Calculated properties

Ge(110), with one H on each top Ge atom, etch step (*Ge)(*GeH)GeBr2 → the surface without it + GeBr2(g) (GeBr2 leaving; once the site has reacted with 1 HBr), 1.36 nm² cell / r²SCAN+rVV10 / dipole moment change Δμz per cell (z pointing out of the surface, after minus before the step, any volatile product removed): 0.33 e Å
hydroxylated α-cristobalite SiO2(101) (single silanols, 4.9 OH/nm²), band of the O-H stretch of OH bonded to Si (one mode per cell) at the reacting site after the step O-HfI3* + NH3 → O-HfI2(NH2)* + HI (earlier: HfI4 binds at O-H and loses I as HI), 1.6 nm² cell / r²SCAN+rVV10 (remark: the product may have lower forms) / average length of the stretching bonds: 0.961 Å / k∥ (Cartesian, interatomic, along the bond): 50.1 eV/Å²
hydroxylated bixbyite In2O3(111), with 3.4 bridging OH per nm², N atom (in C12H33HfN4; bonded to H, 2 C and Hf; donating an H bond to O) of reacted Hf(NEtMe)4 (turned into C12H33HfN4 (with H from the slab, on O)), coverage 0.56 per nm² / HSE06 ΔSCF on r²SCAN+rVV10 geometries (remark: its lab check passed, but had no case like this; other products may be lower) / binding energy Eb of the nitrogen 1s level with respect to the vacuum level of the surface without adsorbates (calibrated to one measured line): 404.15 eV
a-In-Ga-O (cation ratio In:Ga = 1:5), Ga atom (bonded to 4 O; 3.12 Å from the defect) at an O vacancy (charge +2; the missing O was bonded to 4 Ga; nearest metals Ga at 2.2 Å, Ga at 2.3 Å, Ga at 3.1 Å, Ga at 3.1 Å and Ga at 3.1 Å) / DFT (r2SCAN) (remark: not checked against measurements; a learned potential made the glass; includes a lasting rearrangement of the glass; without the cell's charged background, about 0.2 eV higher per unit of positive charge; with the core hole its sign may differ) / Ga 1s XPS binding energy shift (initial-state approximation) referenced to the mean of all Ga sites in the defect-free film: 0.37 eV / initial-state gallium 1s core-electron binding energy minus that of the same atom without the defect: 0.18 eV
β-Ga2O3 (C2/m), Ca on Ga's site next to Ge on Ga's site, charge +1, spin 1/2, on the Ga site with 4 O at a mean 1.84 Å and the Ga site with 6 O at a mean 2.00 Å, about C1 symmetry, nucleus: Ca with 6 O at 2.18 to 2.31 Å, part of the defect, 2.31 Å from the atom with the most spin / PBEsol on HSE06 geometries (remark: the isotropic part lacks core polarization) / isotropic ⁴³Ca hyperfine coupling a: 1.68 MHz / anisotropic ⁴³Ca hyperfine constant b (A∥ = a + 2b): -0.12 MHz
a-In–Ga–Zn–O with cation ratio In:Ga:Zn = 1:2:1, O atom (neighbours Ga at 1.92 Å (which has 5 O), Zn at 1.96 Å (4 O), Zn at 2.08 Å (4 O), In at 2.11 Å (6 O)), defect-free, quenched sample 8, rearranged to a lower form, 1 eV broadening, energy scale calibrated to ZnO's measured peak / r²SCAN with a full core hole (remark: such values missed their lab check; a learned potential made the glass) / O K-edge absorption onset at a cross section of 0.25 Mb: 532.42 eV / center of gravity of the O K-edge absorption from 528 to 548 eV: 538.95 eV / E_peak (O K-edge XAS, peak 1 of 2): 534.5 eV / energy of the 2nd of 2 maxima in the oxygen K-edge X-ray absorption spectrum: 540.3 eV
cubic Y2O3 (Ia-3), Ca on Y's site next to Zr on Y's site, charge -1, spin 1/2, on the Y site with 6 O at a mean 2.28 Å and the Y site with 6 O at a mean 2.28 Å, about C1 symmetry, nucleus: Y with 6 O at 2.24 to 2.37 Å, 3.81 Å from the atom with the most spin / PBEsol on HSE06 geometries (remark: hardly checked against measurements for such a metal; the orbital term is left out, and may be large; the isotropic part lacks core polarization) / A_iso(⁸⁹Y): -14.8 MHz / axial component b of the ⁸⁹Y hyperfine tensor (where A∥ = a + 2b): -2.15 MHz
bare anatase-phase TiO2 (101) substrate, surface Ti atom (bonded to 5 O, and to Br of the adsorbate; 0.8 Å below the adsorbate-free surface's top heavy atom) beside intact adsorbed HBr, coverage 0.86 per nm² / r²SCAN+rVV10 (remark: at best metastable, as a reacted form is lower) / d_min(Ti–O): 1.80 Å / Ti-O bond length (max): 2.03 Å / Ti–Br(ads) bond length: 3.02 Å
a-In–Ga–Zn–O with cation ratio In:Ga:Zn = 4:2:3, metal with a share of the trapped electrons at an O vacancy (charge 0) / LAK on r²SCAN geometries (remark: such values missed their lab check; a learned potential made the glass; some sites may ionize in a larger cell) / absolute ⁷¹Ga C_Q (mean of 11 sites where that metal is Ga): 18.3 MHz / minimum absolute ⁷¹Ga quadrupolar coupling constant C_Q among 11 sites where that atom is Ga: 9.4 MHz / ⁷¹Ga nuclear quadrupole coupling constant C_Q (largest absolute value, 11 sites with Ga in that position): 26.9 MHz / ⁷¹Ga NMR C_Q magnitude spread (1σ, 11 sites where that atom is Ga): 6.4 MHz
bulk BAs (F-43m) in which 1.56% of the arsenic sites are occupied by selenium (impurity density 5.7×10²⁰ cm⁻³), periodic array of neutral dopants, at the undoped r2SCAN lattice / DFT (r2SCAN) (remark: not checked against measurements) / ⟨Δa/a⟩ expected on full cell relaxation: 0.022 % / (Δa/a)/N_dopant: 0.39 Å^3 / computed band gap change due to dopant-induced lattice strain alone: 0.001 eV
SiH3CH3(a) → SiH2CH3(a) + H(a) on Si-terminated NbSi2(10-12) predosed to a coverage of 5.2 I atoms/nm², 1.53 nm² cell / rev-vdW-DF2 (remark: this method missed its lab check on clean surfaces' barriers; the layer rearranges into a higher form than its reference, and a lower one may exist; the surface itself rearranges) / activation barrier for the back reaction starting from separately adsorbed products: 0.57 eV
clean (10-10) surface of AlN, surface Al atom (bonded to 3 N, and to Cl of the adsorbate; 0.1 Å below the adsorbate-free surface's top heavy atom) beside reacted SiHCl3 (split into Cl2HSi (on Al and N) and Cl (on Al)), coverage 1.08 per nm² / r²SCAN ΔSCF on r²SCAN+rVV10 geometries (remark: its lab check passed, but had no case like this; its calibration, in a metal, may not carry over; other products may be lower) / binding energy Eb of the aluminum 2p3/2 level with respect to the vacuum level of the surface without adsorbates (calibrated to one measured line): 78.01 eV
bare Cu(100), Si atom (bonded to 4 H, and to 2 Cu of the surface) of intact adsorbed SiH4, coverage 0.99 per nm² / RPBE ΔSCF on r²SCAN+rVV10 geometries (remark: its lab check passed, but had no case like this; at best metastable, as a reacted form is lower) / Si 2p3/2 core-level binding energy (CLBE, Fermi-level reference, aligned to one measured peak): 100.13 eV
B3 (zinc blende) AlN with 8.33% of the anion sites substituted by P, stress-free, Al48P4N44 cell / DFT (LDA) (remark: not checked against measurements) / relative energy with respect to the wurtzite phase: 41.7 meV per formula unit
gaseous Si(nBu)Cl2, name: butyldichlorosilicon / G0W0@ωB97X-D3(BJ)//ωB97X-D3(BJ) (remark: not checked against measurements) / BE of occupied level 1 (levels counted from the highest, degeneracies grouped): 8.5 eV / BE of occupied level 2 (levels counted from the highest, degeneracies grouped): 11.2 eV / BE of occupied level 3 (levels counted from the highest, degeneracies grouped): 11.7 eV / BE of occupied level 4 (levels counted from the highest, degeneracies grouped): 11.9 eV / BE of occupied level 5 (levels counted from the highest, degeneracies grouped): 12.1 eV / BE of occupied level 6 (levels counted from the highest, degeneracies grouped): 12.2 eV
bulk GaP (F-43m) in which 3.12% of the gallium sites are occupied by tin (impurity density 7.7×10²⁰ cm⁻³), periodic array of neutral dopants, at the undoped r2SCAN lattice, no spin-orbit coupling / HSE06 on r²SCAN geometries (remark: this method missed its lab check; the sampled k-points may miss some valleys) / Fermi level position above the VBM: 2.433 eV / electron conductivity effective mass: 0.429 mₑ / bare plasma energy: 1.57 eV
Co atom migration along the coincidence-matched Cu(111)/TiN(111) heterointerface with N-terminated TiN, matched at 4:3 surface cells, rotated by 30°, TiN strained by -2.4% and -2.4% / DFT-PBEsol (remark: the same calculation in r2SCAN missed its lab check; an idealized interface) / activation energy for migration of the Co–vacancy pair on Cu sites along [-101]: 1.03 eV / activation energy for migration of the Co–vacancy pair on Cu sites along [1-21]: 1.03 eV
gaseous BEtCl, name: chloro(ethyl)boron / binary-encounter-Bethe (BEB) theory on G0W0 levels//ωB97X-D3(BJ) (remark: not checked against measurements) / electron-impact total ionization cross section (TICS) at 70 eV: 11.4 Å² / electron-impact total ionization cross section (TICS) at 100 eV: 10.9 Å² / electron-impact total ionization cross section (TICS) at 200 eV: 8.47 Å² / electron-impact total ionization cross section (TICS) at 500 eV: 4.87 Å² / electron-impact total ionization cross section (TICS) at 1000 eV: 2.93 Å²
a-Ga-Zn-O (cation ratio Ga:Zn = 1:1), Zn atom (neighbours O at 1.90, 2.03, 2.04 and 2.05 Å; nearest metal Zn at 2.79 Å; 3.89 Å from the defect) at interstitial H (charge +1; as a hydroxyl; nearest metals Ga at 2.4 Å, Zn at 2.6 Å, Ga at 3.2 Å, Zn at 3.4 Å and Zn at 3.6 Å) / HSE06 on r²SCAN geometries (remark: such values missed their lab check; a learned potential made the glass; includes a lasting rearrangement of the glass; the sign means little, as η is near 1) / ⁶⁷Zn quadrupolar coupling constant C_Q: -26.0 MHz / quadrupolar asymmetry parameter ηQ: 0.88
ZnInGaO4 (R3m), Rh on In's site, ordered model, neutral / DFT-PBEsol / distance between Rh and its 6 nearest O neighbours: 2.07 Å / Rh–O bond-stretching stiffness for each of the 6 O atoms closest to Rh: 6.4 eV/Å²
a-In–Ga–Zn–O with cation ratio In:Ga:Zn = 1:3:6, O atom (bonded to 1 In and 2 Zn at 1.84 to 2.13 Å), defect-free, quenched sample 8 / LAK on r²SCAN geometries (remark: such values missed their lab check; a learned potential made the glass) / ¹⁷O quadrupolar coupling constant C_Q: 5.41 MHz
gas-phase reaction Hf(N(CH3)2)3Cp + HOSiH2OSiH2OH → Hf(OSiH2OSiH2OH)(N(CH3)2)2Cp + HN(CH3)2, path: direct proton transfer from the second OH; second reactant: a molecular model of a pair of neighbouring silanols; surface modeled: silica / PW6B95-D3(BJ)//ωB97X-D3(BJ) (remark: not checked against measurements) / 298 K activation enthalpy for the singlet channel measured from the separated-reactant asymptote: -52.4 kJ mol⁻¹
clean (110) surface of GaAs, N atom (in C6H14N; bonded to 2 C, and to Ga of the surface) of the adsorbed product of the step SiH3(NiPr2) → SiH3* + NiPr2*, coverage 0.74 per nm² / r²SCAN+rVV10 (remark: the product may have lower forms) / d_min(N–C): 1.46 Å / N-C bond length (max): 1.47 Å / distance from adsorbate N to the bonded surface Ga atom: 1.86 Å / height z (z = 0 at the top heavy atom of the adsorbate-free surface): 1.7 Å
a-In-Zn-O (cation ratio In:Zn = 5:1), O atom (bonded to 1 In and 3 Zn; 2.51 Å from the defect) at an O vacancy holding two H (charge 0; as two H on metals; the missing O was bonded to 2 In and 1 Zn; nearest metals Zn at 2.0 Å, In at 2.2 Å, In at 2.5 Å, Zn at 2.7 Å and In at 3.5 Å) / DFT (r2SCAN) (remark: such values missed their lab check; a learned potential made the glass; includes a lasting rearrangement of the glass) / ¹⁷O quadrupolar coupling constant C_Q: 1.10 MHz / quadrupolar asymmetry parameter ηQ: 0.60